Computed values

According to AM05, Pb7Si (space group R3m) has an average DOS within approximately ±0.2 eV of the Fermi level of 0.281 states/eV per atom.